First-principles data

Cu$_{2}$P$_{3}$O$_{10}$ [P2$_{1}$/m, monoclinic] by r2SCAN → resistivity–mean free path product along the worst axis 691 ×10⁻¹⁶ Ω m², spin polarization of the current -100 %
As1 Cs2 Li1 S4 [Cmc21, orthorhombic] by r²SCAN+rVV10 shifted to the HSE06 gap → photon energy hν at the 1 per micron onset of direct absorption 3.05 eV, theoretical absorption threshold measured from the band-gap energy 0.05 eV, photon energy hν at the 10 per micron onset of direct absorption 3.78 eV, linear absorption coefficient (direct transitions, 589 nm) 0.00 per μm, ideal solar cell efficiency η (thickness L = 0.5 μm, direct absorption) 3.8 %
ZrTaPd$_{4}$ intermetallic [Cmmm, orthorhombic] by r2SCAN → mean interband ε″ (800–2500 nm) 18
rubidium manganese aluminum telluride (RbMnAlTe$_{3}$) [Cmcm, orthorhombic] by r²SCAN+rVV10 shifted to the HSE06 gap → refractive index for 589 nm light polarised parallel to the a-axis 2.77, refractive index at 589 nm for light polarized along b 2.58, index of refraction along c at a wavelength of 589 nm 2.88
RbBaUBr6 [P-31c] by r²SCAN+U → magnitude of e²qQ/h at the Ba site 23.7 MHz, highest Ba NQR frequency 11.9 MHz, electric field gradient V$_{zz}$ at Br -6.56 ×10²¹ V/m², EFG asymmetry parameter η at the Br site 0.90, magnitude of e²qQ/h at the Br site 48.9 MHz, highest Br NQR frequency 27.6 MHz
Ag2HfSn [P4/mmm] by r2SCAN → reflectance at 450 nm 46 %, reflectance at 550 nm 50 %, reflectance at 633 nm 45 %, reflectance at 650 nm 45 %
Nb2CrFe [Fm-3m] by r2SCAN → 400–700 nm absorption cross section per volume of a sphere in water in the small-particle limit 9.0 μm²/μm³, 700–1350 nm absorption cross section per volume of a sphere in water in the small-particle limit 2.7 μm²/μm³
C12H10AgN3O5 [C2, #5] by r²SCAN+rVV10 → density of states effective mass for electrons 8.6 m_e, effective density of states for electrons at room temperature 6.3e+20 cm⁻³, energy of the next conduction band above the lowest one 0.00 eV, hole mass 7.6 m_e, density of states effective mass of holes 7.9 m_e, VB effective density of states at room temperature 5.6e+20 cm⁻³